First-principles data

GGA-PBEsol run on Ag1 F2 Na1 [P4/mmm] finished: bulk modulus = 62 GPa
GGA-PBE run on S2 W1, 2D sheet finished: electron affinity = 3.90 eV
GGA-PBE run on Al3 Cu2 Pt1 [P4/mmm] finished: density of states within about 0.2 eV of the Fermi level = 0.277 states/eV per atom
GGA-PBEsol run on Ge2ZrNbO6 [Pmm2] finished: density = 5.259 g/cm³, mean distance to the nearest neighbour = 1.987 Å, lattice constant a = 3.966 Å, lattice constant b = 7.975 Å, lattice constant c = 4.247 Å, mean distance from the Nb site to its 5 nearest neighbours = 1.981 Å